Simulation summary

Q: What does GGA-PBE give for MnFePt6 in P4/mmm (on the lattice of MnFeNi6)?
A: The mean NN distance is 2.513 Å and the average of the 12 shortest interatomic distances from the Pt site is 2.516 Å.

Task: estimate the MACE-MPA-0+D3(BJ) (machine-learned potential) result for zinc germanium dinitride in R3m (-1% [0001] uniaxial strain).
Answer: total energy per atom referenced to zero strain 1.015 meV atom⁻¹ and axial stress under uniaxial loading (tensile positive) -2.752 GPa

Q: What does GW (G0W0@PBE) give for titanium orthosilicate in F-43m?
A: The theoretical band gap is 6.97 eV.

Q: What does GGA-PBE give for Ba₂TiSnO₆ in P4/mmm (-2% (001) biaxial strain)?
A: The atomic volume is 13.5 Å³ per atom.

Task: estimate the GGA-PBE result for MnFeNi₂ in Pmmm (+2% (100) biaxial strain, out-of-plane dimension fixed).
Answer: DOS within ~0.2 eV of EF 0.820 states/eV per atom, near-EF spin polarization -54.66 %, max. atomic spin moment ms 3.429 Bohr magnetons, total energy per atom referenced to zero strain 10.07 meV atom⁻¹ and average in-plane stress (σxx + σyy)/2 (tensile > 0) 6.718 GPa

Task: estimate the GGA-PBE result for NiCu3 in Pm-3m (on the lattice of PtCu3).
Answer: average vF 3.780 10⁵ m/s and max. atomic spin moment ms 0.000 Bohr magnetons

Task: estimate the HSE result for a two-dimensional crystal of MgZnAsCl (+1% in-plane biaxial strain).
Answer: theoretical band gap 1.56 eV

Task: estimate the MACE-MPA-0 (machine-learned potential) result for Ru₂CoNiSi₈ in R3m.
Answer: polycrystalline shear modulus in the Voigt-Reuss-Hill approximation 19.91 GPa, Hill Young's modulus EH 57.43 GPa, single-crystal elastic constant C11 191.2 GPa, single-crystal elastic constant C12 142.7 GPa, single-crystal elastic constant C13 151.5 GPa and single-crystal elastic constant C33 230.1 GPa